DFT results

With r²SCAN, we obtain for triclinic La7PtNb24O72 (P1) a calculated Eg of 1.49 eV. Calculations on Ga2SiS (I-42d) with HSE06 yield a calculated Eg of 2.07 eV. Calculations on Li3Mg5GeSb3 (R3m) with r²SCAN yield a magnetization M of 0.00 μB/atom. Calculations on Zn2Fe(PO4)2 (P21/c) with r²SCAN+U yield a ΔEf of -2.21 eV atom⁻¹.